Simulation summary

HSE predicts that Al_Hf–Nb_Hf in monoclinic hafnium dioxide (charge +1, spin 1/2, about C1 symmetry, nucleus: Nb with 7 O at 1.94 to 2.27 Å, part of the defect, 4.04 Å from the atom with the most spin) (remark: transition-metal guests' couplings missed their lab check; a lower, rearranged state exists) has an isotropic ⁹³Nb hyperfine coupling a of 1.01 MHz and an axial ⁹³Nb hyperfine coupling b (A∥ = a + 2b) of 0.36 MHz.

rev-vdW-DF2 predicts that the band of the skeletal bend at Mo bonded to five C and O (mixed with the skeletal bend at C bonded to Mo and O; 2 modes per cell) at the reacting site after the step Mo(CO)6 → Mo(CO)5* + CO on α-cristobalite SiO2(101) with 4.9 single silanols per nm² (1.6 nm² cell) (remark: such values missed their lab check in r2SCAN+rVV10; the product may have lower forms) has a harmonic wavenumber (intensity-weighted mean) of 618 cm-1.